DFT results

* cubic N1 Ti1 (Fm-3m), S diffusing interstitially, at rest S takes a site of N and pushes that atom out, under 1 bar of S2, as if the solution stayed dilute and no compound formed: PBEsol + harmonic transition-state theory on rescaled r2SCAN geometries and vibrations (remark: not checked against measurements; the small cell strains the interstitial, raising its energy; the small cell strains the saddle, raising its energy) log₁₀[Φ/(atoms m⁻¹ s⁻¹)] at 100 °C -107.2, log₁₀[Φ/(atoms m⁻¹ s⁻¹)] at 400 °C -51.5, log₁₀[Φ/(atoms m⁻¹ s⁻¹)] at 800 °C -25.6
* rutile GeO2, Ga-vacancy pair (Ga_Ge–V_O), charge +1, atom: Ge with 5 O at 1.77 to 1.88 Å, 2.1 Å from the defect: r2SCAN ΔSCF (remark: such values missed their lab check) Ge 2p XPS chemical shift relative to the defect-free host 0.65 eV, initial-state component of the germanium 2p XPS chemical shift, referenced to the defect-free host 0.73 eV, final-state relaxation contribution to the Ge 2p BE shift from the perfect-lattice value -0.08 eV
* bare MgO(100), reaction Mg* + 2 HCl(g) + 2 CO(g) → Mg vacancy holding 2 H + MgCl2(CO)2(g) at a top Mg atom (originally bonded to 5 O), 1.41 nm² cell: r2SCAN+rVV10 (remark: not checked against measurements) overall reaction energy, normalised to the number of atoms removed 0.12 eV
* single Mo adatom on Co(0001) with Sn in a quarter of its top layer: RPBE (remark: the same calculation in r2SCAN+rVV10 missed its lab check on metal adatoms; the adatom is metastable, as it's lower once it enters or rearranges the surface; the added element's arrangement is assumed) energy of adsorption from the free atom (negative for stable adsorption) -3.314 eV
* (110) face of tungsten with a half monolayer of atomic oxygen adsorbed in threefold hollow positions (2×1 periodicity), reaction H2 → H* + H* (with one H going to the surface's O), lateral cell area 1.13 nm², under 10 Pa of gas: transition-state theory on optB88-vdW//r2SCAN+rVV10 (remark: r2SCAN+rVV10 missed its lab check on barriers; a lower path may exist; with estimated vibrations) log10 of the first-order rate constant for reaction of the adsorbed species, in s⁻¹, at 250 °C 1.0
* hydroxylated α-Al2O3(0001) termination with 15.3 μ-OH/nm², Sn atom (bonded to 4 F, and to 2 O of the surface) of intact adsorbed SnF4, θ = 0.73 nm⁻²: HSE06 ΔSCF on r2SCAN+rVV10 geometries (remark: its lab check passed, but had no case like this; its calibration, in a metal, may not carry over; at best metastable, as a reacted form is lower; a bond of the surface opens) Sn 3d5/2 XPS binding energy referred to the vacuum level of the surface before adsorption and calibrated to a single measured peak 491.36 eV
* decomposition of adsorbed CH3C(C)CO to adsorbed CH3CC and adsorbed CO on the Ru(0001) surface: optB88-vdW//rev-vdW-DF2 (remark: the same calculation in rev-vdW-DF2 missed its lab check) barrier height from the adsorbed reactant to the transition state 0.82 eV
* Mo-site Mn paired with a neighbouring Te vacancy in free-standing ML 2H-MoTe2: DFT-HSE06 (remark: such values missed their lab check) (1+/0) defect level above the top of the valence band 0.15 eV, (1+/0) defect level below the bottom of the conduction band 1.42 eV, absolute (+1/0) transition level (vacuum level = 0) -5.06 eV, (0/1−) defect level above the top of the valence band 0.77 eV, (0/1−) defect level below the bottom of the conduction band 0.80 eV, absolute (0/-1) transition level (vacuum level = 0) -4.45 eV